optB88-vdW predicts that SnGeSeS (Pc) (remark: doubtful: it includes the strain energy of another functional's geometry) has an energy of mixing from SnGeS2 and SnGeSe2 in the P21/c structure of 7.987 meV/atom.